1. tetragonal ZnZr₂ in #139, (100) face, 8.2 Å thick film: DFT-PBE surface energy per unit area 1.7 J/m^2
2. PdCuSn2 in Pnnm, (010) surface, 14.1 Å film: RPBE work function 4.1 eV
3. zinc-blende ScN in F-43m, Pb substituting for Sc, 1 in 16: DFT-PBE (remark: doubtful: it includes the strain energy of another functional's geometry) substitutional energy 5.4 eV
4. rhombohedral Al₄Ag₃ in #160, (11-20) face, 7.3 Å thick film: DFT-PBE calculated electronic band gap 0.0 eV
5. InGa4AlP6 in P3m1, neutral Ga vacancy (site 2 of 4), 36-atom cell, from the pure elements: DFT (LDA) (remark: doubtful: it includes the strain energy of another functional's geometry) E_f 4.5 eV
6. tetragonal InAgCs₂BrCl₅ in #107: MACE-MPA-0 (machine-learned potential) B0 22 GPa
7. monoclinic Hf₃CN₂ in #10, oxygen on the nitrogen site (ON) (site 1 of 3), 25% O substitution: DFT-r2SCAN length of lattice vector a 5.610 Å, lattice constant b 3.223 Å, unit-cell parameter c 7.858 Å, doped-site bond distance d_avg, averaged over the 6 nearest neighbours 2.349 Å, lattice volume change on a per-atom basis 0.335 %
8. triclinic Ga₂InAl₃As₆ in #1: DFT-PBEsol formation energy from the elements -0.3 eV atom⁻¹
9. trigonal Pt₅S₂Se₈ in #164, neutral native platinum interstitial (Ptᵢ), 45-atom host supercell, chemical potentials taken from the elemental phases: optB88-vdW (remark: doubtful: it includes the strain energy of another functional's geometry) E_f 2.6 eV
10. monoclinic FeCo in #11: DFT-PBEsol net magnetic moment μ 2.2 μB/atom; vs expt.: FeCo (Pm-3m): saturation moment per atom 2.4 μB (nearly complete atomic order)
11. monoclinic yttrium orthoniobate in #13, (001) face, 10.5 Å thick film: HSE06@PBE calculated electronic band gap 5.5 eV; vs expt.: bulk YNbO4 (C2/c): band gap 4.1 eV
12. Bi2Te3 in R-3m, sheet, 3 layers: r²SCAN+D3(BJ) calculated direct gap Eg,dir 0.644 eV; vs expt.: bulk Bi2Te3 (R-3m): smallest direct gap 0.18 eV
13. HfNbCN in R3m, (11-20) surface, 9.6 Å film: PET-OMAD-S (machine-learned potential) surface energy per unit area 3.0 J/m^2
14. trigonal VMoS₂Te₂ in #156, neutral tellurium on the molybdenum site (Te(Mo)), 24-atom host supercell, chemical potentials taken from the elemental phases: PBE+D3(BJ) E_f 4.2 eV
15. tetragonal Ge₂Si₅C in #82, magnesium on the silicon site (MgSi) (next to 4 Si), site fraction 1/20: vdW-DF-cx (remark: doubtful: it includes the strain energy of another functional's geometry) substitutional energy 2.4 eV
16. trigonal Al₂Ga₂N₃P in #156: DFT-PBE elastic stiffness constant C33 278.9 GPa, elastic stiffness constant C44 66.66 GPa